First-principles data

compound & system & method & remark & result \\
\hline
clean, flat face-centered cubic Rh(511) surface & smallest surface unit cell & LAK + Boltzmann transport & the same calculation in r2SCAN missed its lab check & surface diffuseness 1 − p (0 = fully specular) 0.790; current-direction-averaged slope of film resistivity versus inverse thickness per surface, thick-film limit 5.11 μΩ cm nm; excess resistivity × film thickness per surface, thick-film limit, for current flow along [01-1] 4.05 μΩ cm nm; excess resistivity × film thickness per surface, thick-film limit, for current flow along [2-5-5] 6.16 μΩ cm nm; drift-momentum loss fraction 1 − p on electron scattering, as calculated before relaxation (specular = 0) 0.760; Δρ·d per surface, thick-film limit, p = 0 6.46 μΩ cm nm \\
annealed N adlayer on CsCl-type NiAl(110), randomly deposited, areal density 6.5 atoms/nm² & configurational average (2 samples), supercell area A = 93 Å² & LAK + Boltzmann transport & the same calculation in r2SCAN missed its lab check on pure metals; some of the deposited atoms didn't stay & surface diffuseness 1 − p (0 = fully specular) 0.887; current-direction-averaged slope of film resistivity versus inverse thickness per surface, thick-film limit 12.34 μΩ cm nm; excess resistivity × film thickness per surface, thick-film limit, for current flow along [001] 9.18 μΩ cm nm; excess resistivity × film thickness per surface, thick-film limit, for current flow along [1-10] 15.50 μΩ cm nm \\
Si-terminated fluorite-type CoSi2(111) with one O adatom per surface cell & termination with the outermost layer 0.77 Å above the (Co) layer beneath it, 147 Å² surface supercell & LAK + Boltzmann transport & the same calculation in r2SCAN missed its lab check on pure metals & surface diffuseness 1 − p (0 = fully specular) 0.582; surface-scattering contribution to the resistivity–thickness product per surface, thick-film limit 11.09 μΩ cm nm; cross section for diffuse scattering per defect 41.7 Å²; added resistivity × thickness versus the clean surface, scaled to one defect per nm² 7.95 μΩ cm nm \\
bcc Mo(111) with one adsorbed Cl atom per cell & 155 Å² surface cell & r2SCAN + Boltzmann transport & this method missed its lab check & surface diffuseness 1 − p (0 = fully specular) 0.961; surface-scattering contribution to the resistivity–thickness product per surface, thick-film limit 11.10 μΩ cm nm; cross section for diffuse scattering per defect 0.7 Å²; added resistivity × thickness versus the clean surface, scaled to one defect per nm² 0.08 μΩ cm nm \\
hcp Ru(0001) with 4.0 Cl atoms per nm², deposited at random and annealed & mean of 2 samples, 101 Å² surface cell & PBEsol + Boltzmann transport & the same calculation in r2SCAN missed its lab check; the samples are probably one ordered structure & surface diffuseness 1 − p (0 = fully specular) 0.410; surface-scattering contribution to the resistivity–thickness product per surface, thick-film limit 2.95 μΩ cm nm \\
bcc W(100) roughened by 0.5 monolayer of its own atoms on random lattice sites & configurational average (2 samples), supercell area A = 161 Å² & r2SCAN + Boltzmann transport & this method missed its lab check; the bare face reconstructs in this cell & surface diffuseness 1 − p (0 = fully specular) 0.812; surface-scattering contribution to the resistivity–thickness product per surface, thick-film limit 15.79 μΩ cm nm \\
fcc Cu(100) with one adsorbed Si atom per cell & 102 Å² surface cell & r2SCAN + Boltzmann transport & this method missed its lab check & surface diffuseness 1 − p (0 = fully specular) 0.524; surface-scattering contribution to the resistivity–thickness product per surface, thick-film limit 5.99 μΩ cm nm; cross section for diffuse scattering per defect 53.0 Å²; added resistivity × thickness versus the clean surface, scaled to one defect per nm² 6.05 μΩ cm nm \\
Si-terminated MnP-type NiSi(001) roughened by 0.5 monolayer of its own atoms on random lattice sites & mean over 2 realizations, cleaved with the outermost layer 0.59 Å above the underlying (Ni) layer, in-plane cell area 103 Å² & LAK + Boltzmann transport & the same calculation in r2SCAN missed its lab check on pure metals; the bare face reconstructs in this cell & surface diffuseness 1 − p (0 = fully specular) 0.629; current-direction-averaged slope of film resistivity versus inverse thickness per surface, thick-film limit 11.28 μΩ cm nm; excess resistivity × film thickness per surface, thick-film limit, for current flow along [010] 15.95 μΩ cm nm; excess resistivity × film thickness per surface, thick-film limit, for current flow along [100] 6.66 μΩ cm nm \\